[r2SCAN on r2SCAN+rVV10 geometries] bare monoclinic HfO2(001), intact adsorbed Si2Cl6, coverage 0.95 per nm² (remark: the surface is metastable, as it has a lower form; at best metastable, as a reacted form is lower): adsorption-induced vacuum level shift ΔE_vac (relative to the surface without adsorbate) = 0.59 eV